DFT results

tetragonal Be₄Cu₃Ni (#139)
functional: r²SCAN
bulk modulus: 163 GPa

monoclinic Al₅O₁₅P₃ (#5)
functional: r²SCAN
bulk modulus: 51 GPa

monoclinic ZnCd₂MgSb₄ (#7)
functional: r²SCAN
bulk modulus: 46 GPa

rhombohedral Mg₇Pb₂₅Se₈S₂₄ (#160)
functional: r2SCAN+rVV10
bulk modulus: 58 GPa